Calculated properties

Formula  Symmetry  System  Functional  Remark  Result  experiment
GeSi₂Sn  R3m  at p = 2 GPa  HSE06  -  theoretical smallest direct gap 0.683 eV  -
Al₃CoMg₂  P6₃/mmc  -  WC  -  density of states within about 0.4 eV of the Fermi level 0.503 states/eV per atom  -
O₄SSb₄Te  Cmmm  -  HSE06  -  energy of formation -0.69 eV per atom  -
C₄Si₃Ti  P4̄m2  -  PET-OMat-S (machine-learned potential)  -  volume 11.2 Å³ per atom  -
silicon-III  -  -  SG4  doubtful: differences from other cells or methods may come from unequal k-meshes, smearings or other settings; without LO-TO splitting  top optical phonon 480 cm⁻¹  Si (diamond, Fd-3m): highest zone-centre phonon 519.5 cm⁻¹ (Raman)
inverse Heusler CoMn₂Si  -  -  HSE06  -  density of states within about 0.2 eV of the Fermi level 0.130 states/eV per atom; spin polarisation near the Fermi level 99.32 %; largest spin moment on one atom 3.946 μB  -
BaH₂In₂  P3̄m1  -  HSE06  -  theoretical band gap 0.00 eV  -
B₄TaV  P6/mmm  superlattice, 1/1 stacking  HSE06  -  density of states within about 0.4 eV of the Fermi level 0.301 states/eV per atom  -
AgAlMg₂  P6₃/mmc  -  HSE06  doubtful: it includes the strain energy of another functional's geometry  energy of formation -0.09 eV per atom  -
BaEu₄Sc  P4/mmm  -  PBEsol  -  energy of formation 0.06 eV per atom  -
Ca8SnGeP2  I4/mmm  at 1 GPa  PET-OMat-S (machine-learned potential)  -  volume 29.2 Å³ per atom  -
BiK₂LaTe₄  P2/m  -  vdW-DF2  -  hole mass (harmonic mean over directions) 0.608 m_e  -